Simulation summary

Within r²SCAN+SOC, the hafnium tantalum platinum silicide HfTa3Pt4Si4 in No. 6 is found to have a density of states within about 0.4 eV of the Fermi level of 0.464 states/eV per atom and an energy of mixing from HfPtSi and TaPtSi in the Pnma structure of 4.972 meV/atom.
A neutral Si vacancy (site 4 of 4) in GeSi2 in No. 38 (36-atom simulation cell) was studied in HSE06, where its calculated gap between filled and empty levels equals 0.137 eV.
CrPd5Te in P4/mmm was studied in r2SCAN (remark: not the ground state), where its lattice constant a equals 3.974 Å and its lattice constant c equals 7.461 Å.
A (100)-oriented surface of indium gallium aluminum phosphide InGaAl3P5 in No. 44 (7.8 Å thick layer) was studied in sX-LDA, where its electron affinity equals 4.3 eV.